DFT results

Crystal & System & Theory & Remark & Result \\
\hline
amorphous In2O3 & O atom (bonded to 4 In; 3.69 Å from the defect) at interstitial H (charge -1; as a hydroxyl; nearest metals In at 2.9 Å, In at 2.9 Å, In at 2.9 Å, In at 3.0 Å and In at 3.0 Å) & HSE06 on r²SCAN geometries & such values missed their lab check; a learned potential made the glass; it may ionize in a larger cell; metals trap two of the electrons, and in HSE06 such forms are almost never as stable as charge +1; includes a lasting rearrangement of the glass & ¹⁷O QCC (C_Q) -2.98 MHz \\
a-InGaO (In:Ga = 2:1) & O atom (neighbours Ga at 1.87 Å (which has 5 O), Ga at 1.99 Å (5 O), In at 2.08 Å (6 O); 2.54 Å from the defect) at interstitial H (charge -1; as H on metal; nearest metals In at 1.9 Å, In at 1.9 Å, Ga at 2.5 Å, Ga at 2.6 Å and In at 3.2 Å) & r2SCAN & such values missed their lab check; a learned potential made the glass; usually not the lowest form at this charge; includes a lasting rearrangement of the glass & ¹⁷O QCC (C_Q) 5.04 MHz; asymmetry parameter of the nuclear quadrupole interaction 0.52 \\
a-InGaZnO$_{4}$ & O atom (bonded to 1 In, 1 Ga and 1 Zn; 3.12 Å from the defect) at an O vacancy (charge +2; the missing O was bonded to 3 In and 1 Ga; nearest metals In at 2.1 Å, Ga at 2.3 Å, In at 2.5 Å, In at 3.0 Å and Ga at 3.3 Å) & r2SCAN & such values missed their lab check; a learned potential made the glass; includes a lasting rearrangement of the glass & ¹⁷O QCC (C_Q) 5.41 MHz; asymmetry parameter of the nuclear quadrupole interaction 0.40 \\
amorphous 2:2:1 indium-gallium-zinc oxide & O atom (neighbours Ga at 1.83 Å (which has 4 O), In at 2.03 Å (5 O), In at 2.26 Å (5 O); 2.41 Å from the defect) at interstitial H (charge -1; as H on metal; nearest metals Ga at 1.8 Å, In at 1.9 Å, Ga at 2.8 Å, In at 3.1 Å and In at 3.3 Å) & HSE06 on r²SCAN geometries & such values missed their lab check; a learned potential made the glass; usually not the lowest form at this charge & ¹⁷O QCC (C_Q) 4.77 MHz; asymmetry parameter of the nuclear quadrupole interaction 0.61 \\
amorphous 1:2:1 indium-gallium-zinc oxide & O atom (bonded to 1 In, 1 Ga and 2 Zn; 3.14 Å from the defect) at an O vacancy holding one H (charge -1; as H on metal; the missing O was bonded to 1 In, 2 Ga and 1 Zn; nearest metals Zn at 1.8 Å, In at 2.2 Å, Ga at 2.4 Å, Ga at 3.1 Å and Zn at 3.4 Å) & r2SCAN & such values missed their lab check; a learned potential made the glass; it may ionize in a larger cell; metals trap two of the electrons, and in HSE06 such forms are almost never as stable as charge +1 & ¹⁷O QCC (C_Q) 2.48 MHz; asymmetry parameter of the nuclear quadrupole interaction 0.47 \\
amorphous 3:1:1 indium-gallium-zinc oxide & O atom (bonded to 3 In and 1 Zn at 2.00 to 2.53 Å), sample 4, generated by quenching, no defect introduced & HSE06 on r²SCAN geometries & such values missed their lab check; a learned potential made the glass & ¹⁷O QCC (C_Q) -2.22 MHz \\
a-InGaO (In:Ga = 1:1) & O atom (bonded to 3 In; 3.66 Å from the defect) at an O vacancy (charge +2; the missing O was bonded to 2 In and 1 Ga; nearest metals In at 2.1 Å, In at 2.4 Å, Ga at 2.6 Å, Ga at 3.6 Å and In at 3.7 Å) & r2SCAN & such values missed their lab check; a learned potential made the glass; includes a lasting rearrangement of the glass & ¹⁷O QCC (C_Q) 5.77 MHz; asymmetry parameter of the nuclear quadrupole interaction 0.36 \\
amorphous 1:1:2 indium-gallium-zinc oxide & O atom (bonded to 2 In, 1 Ga and 1 Zn; 2.25 Å from the defect) at interstitial H (charge +1; as a hydroxyl; nearest metals Ga at 2.3 Å, Zn at 2.4 Å, Zn at 2.5 Å, Zn at 2.6 Å and In at 3.1 Å) & LAK on r²SCAN geometries & such values missed their lab check; a learned potential made the glass & ¹⁷O QCC (C_Q) 2.80 MHz \\
amorphous 2:1:1 indium-gallium-zinc oxide & O atom (bonded to 3 Ga and 1 Zn; to 2 Ga and 1 Zn without the defect; 2.69 Å from the defect) at an O vacancy holding two H (charge +2; as one H on metal and a hydroxyl; the missing O was bonded to 1 In, 1 Ga and 2 Zn; nearest metals In at 1.8 Å, Zn at 2.0 Å, Zn at 2.2 Å, Ga at 2.4 Å and Zn at 3.6 Å) & LAK on r²SCAN geometries & such values missed their lab check; a learned potential made the glass & ¹⁷O QCC (C_Q) 3.66 MHz \\
amorphous 4:2:3 indium-gallium-zinc oxide & O atom (bonded to 2 In and 2 Zn; 3.27 Å from the defect) at interstitial H (charge +1; as a hydroxyl; nearest metals Zn at 2.3 Å, Zn at 2.4 Å, Zn at 2.8 Å, In at 2.9 Å and Zn at 2.9 Å) & LAK on r²SCAN geometries & such values missed their lab check; a learned potential made the glass & ¹⁷O QCC (C_Q) 2.07 MHz \\
amorphous 1:3:2 indium-gallium-zinc oxide & O atom (bonded to 3 Ga and 1 Zn; 3.43 Å from the defect) at an O vacancy holding one H (charge +1; as H on metal; the missing O was bonded to 2 Ga and 1 Zn; nearest metals Ga at 1.7 Å, Zn at 1.9 Å, Ga at 2.1 Å, Ga at 2.9 Å and In at 3.5 Å) & HSE06 on r²SCAN geometries & such values missed their lab check; a learned potential made the glass & ¹⁷O QCC (C_Q) -1.55 MHz \\
a-InGaO (In:Ga = 3:1) & O atom (bonded to 3 In; 3.03 Å from the defect) at an O vacancy holding one H (charge +1; as H on metal; the missing O was bonded to 1 In and 2 Ga; nearest metals Ga at 1.8 Å, Ga at 2.2 Å, In at 2.3 Å, In at 3.2 Å and Ga at 3.2 Å) & LAK on r²SCAN geometries & such values missed their lab check; a learned potential made the glass & ¹⁷O QCC (C_Q) 5.29 MHz \\